Computed values

ScGe$_{2}$SbTe$_{5}$ (No. 156) | vdW-DF | hole effective mass (harmonic mean over directions) 0.254 mₑ
ScSbSe$_{2}$Te (No. 160) | PBE+D3(BJ) | hole effective mass (harmonic mean over directions) 0.778 mₑ | polycrystalline shear modulus in the Voigt-Reuss-Hill approximation 22.35 GPa | polycrystalline Young's modulus (Hill) 55.95 GPa | elastic constant C$_{11}$ 82.71 GPa | elastic constant C$_{12}$ 26.91 GPa
BeLiAs (No. 129), uniaxial [100] strain of +2%, laterally clamped | WC | hole effective mass (harmonic mean over directions) 0.285 mₑ | strain energy 2.603 meV atom⁻¹ | σ (uniaxial, tension positive) 2.698 GPa
ScAl3O6 (P-3m1), at 4 GPa | LDA | hole effective mass (harmonic mean over directions) 0.807 mₑ
W$_{2}$Pb$_{6}$O$_{10}$Br$_{3}$Cl (No. 38), uniaxial [001] strain of +2%, laterally clamped | PBE | hole effective mass (harmonic mean over directions) 0.979 mₑ | strain energy 0.687 meV atom⁻¹ | σ (uniaxial, tension positive) 0.764 GPa
GaInSc$_{2}$O$_{6}$ (No. 187) | PBE | hole effective mass (harmonic mean over directions) 1.208 mₑ
MoWSe$_{2}$Te$_{2}$ (No. 44) | PBE | hole effective mass (harmonic mean over directions) 1.145 mₑ
ZnSnO3 (R32), -3.6% biaxial strain in the (0001) plane | LDA | hole effective mass (harmonic mean over directions) 1.469 mₑ
hafnium orthosilicate (No. 65), at p = 5 GPa | GLLB-SC | hole effective mass (harmonic mean over directions) 2.046 mₑ
SnGeSeTe (No. 31), uniaxial [100] strain of +0.75% | GLLB-SC | hole effective mass (harmonic mean over directions) 0.200 mₑ
lutetium niobate (No. 115) | PBE | hole effective mass (harmonic mean over directions) 1.538 mₑ
SnMg$_{2}$GeO$_{6}$ (No. 146) | AM05 (remark: doubtful) | hole effective mass (harmonic mean over directions) 2.169 mₑ
Sr2ZrTiO6 (Pmm2), at 2 GPa | r²SCAN (remark: doubtful) | hole effective mass (harmonic mean over directions) 1.347 mₑ
CuLuAsI (No. 156) | PBEsol | hole effective mass (harmonic mean over directions) 0.730 mₑ
Sc5InN6 (Cmmm), +1.5% shear strain between [100] and [001] | PBE | hole effective mass (harmonic mean over directions) 0.362 mₑ | strain energy 1.265 meV atom⁻¹ | shear stress component 2.290 GPa
AlSc$_{2}$BN$_{4}$ (No. 8), using the Ga$_{2}$AlBN$_{4}$ cell parameters | rev-vdW-DF2 (remark: doubtful) | hole effective mass (harmonic mean over directions) 2.119 mₑ
Ge$_{5}$Si$_{11}$ (No. 6) | GFN1-xTB (tight binding) | hole effective mass (harmonic mean over directions) 0.237 mₑ
AlScN$_{2}$ (No. 8), uniaxial [001] strain of +3%, laterally clamped | r²SCAN (remark: doubtful) | hole effective mass (harmonic mean over directions) 2.422 mₑ
h-boron nitride, (0001)-plane biaxial strain: -2% | optB88-vdW (remark: doubtful) | hole effective mass (harmonic mean over directions) 1.097 mₑ
Ba3In2O6 (I4/mmm), -1.6% biaxial strain in the (100) plane | LDA | hole effective mass (harmonic mean over directions) 1.014 mₑ
ZnHgS$_{2}$ (No. 156) | PBEsol (remark: doubtful: the gap is so narrow that the bands may be inverted) | hole effective mass (harmonic mean over directions) 0.127 mₑ
Mg2BVO6 (R3), -4.5% uniaxial strain along [11-20], other dimensions held | PBEsol | hole effective mass (harmonic mean over directions) 2.046 mₑ | strain energy 19.65 meV atom⁻¹ | σ (uniaxial, tension positive) -15.14 GPa
Hf2Zr4Ni3Pt3Ge6 (P-4m2), +2.25% shear strain between [100] and [001] | r2SCAN+SOC | hole effective mass (harmonic mean over directions) 0.464 mₑ
PbGeO$_{2}$ (No. 8) | mBJ (remark: doubtful) | hole effective mass (harmonic mean over directions) 2.683 mₑ
W3MoO12 (I4mm), +1.2% biaxial strain in the (001) plane | PBEsol (remark: doubtful) | hole effective mass (harmonic mean over directions) 1.695 mₑ
GaScN$_{2}$ (No. 156) | PBEsol | hole effective mass (harmonic mean over directions) 2.375 mₑ
SnZrPb$_{2}$O$_{6}$ (No. 123) | LDA (remark: doubtful) | hole effective mass (harmonic mean over directions) 0.469 mₑ
PbCdCs$_{2}$Br$_{6}$ (No. 225), (001)-plane biaxial strain: -2% | LAK | hole effective mass (harmonic mean over directions) 0.499 mₑ
PbSi$_{2}$N$_{4}$ (No. 6), at p = 10 GPa | PBEsol (remark: doubtful) | hole effective mass (harmonic mean over directions) 0.913 mₑ
Al$_{2}$GaScN$_{4}$ (No. 111) | GLLB-SC | hole effective mass (harmonic mean over directions) 2.270 mₑ
orthorhombic calcium bromide | GLLB-SC | hole effective mass (harmonic mean over directions) 1.035 mₑ
potassium hexabromoselenate (No. 225), uniaxial [111] strain of +2%, laterally clamped | r²SCAN (remark: doubtful) | hole effective mass (harmonic mean over directions) 1.110 mₑ